RbBrF (I4/mmm) | DFT-r2SCAN | volume 26.7 Å³ per atom
Br$_2$ClNa$_3$ (P-3m1, #164) | MACE-MPA-0 (machine-learned potential) | lowest optical phonon at the zone centre (negative if imaginary) 55.89 cm⁻¹
AlB$_3$N$_3$P (R3m, #160) | DFT-PBEsol | volume 8.5 Å³ per atom
BeGe$_2$MgP$_4$ (I-4, #82) | PET-OMAD-S (machine-learned potential) | volume 19.5 Å³ per atom
Al$_2$GeMgN$_4$ (I-42m, #121), -1.5% equibiaxial strain in (100) | MN15 | calculated smallest direct gap 6.098 eV
Ti6Ga2C (P4/mmm), -2% uniaxial strain along [001] | DFT-HSE06 | calculated band gap 0.00 eV
Cl$_6$CsInTl$_2$ (R3, #146), constrained to the CsK$_2$InCl$_6$ lattice | DFT-HSE06 | mean distance to the nearest neighbour 2.741 Å | mean distance from the Tl site to its 6 nearest neighbours 3.236 Å
HgAlPSe (R3m) | PET-OMat-S (machine-learned potential) | formation energy -0.38 eV per atom